[r²SCAN+rVV10] cation-codoped polar orthorhombic Hf0.5Zr0.5O2 containing Sc (3.12% of cation sites) and Ta (3.12% of cation sites), zero stress, single Hf15Zr15ScTaO64 SQS, homogeneous polarization switching via Pbcm, O ions crossing the cation planes: average displacement of the anions with respect to the cations = 0.693 Å, effective charge of an anion over its travel = -2.03 e
[binary-encounter-Bethe (BEB) theory on Hartree-Fock orbitals with an ωB97M-V threshold] gaseous TiCpBr, name: bromo(cyclopentadienyl)titanium (remark: not checked against measurements; Hartree-Fock's electronic state may differ from DFT's): total ionisation cross section σ_ion for 8 eV electrons = 0.0966 Å², total ionisation cross section σ_ion for 10 eV electrons = 0.406 Å², total ionisation cross section σ_ion for 12 eV electrons = 1.71 Å², total ionisation cross section σ_ion for 15 eV electrons = 4.04 Å², total ionisation cross section σ_ion for 20 eV electrons = 7.98 Å², total ionisation cross section σ_ion for 30 eV electrons = 13.3 Å²